With r²SCAN, we obtain for SrCaPd2In in Cc a mean distance from Sr to its 15 nearest neighbours of 3.489 Å and a mean distance from Ca to its 15 nearest neighbours of 3.485 Å.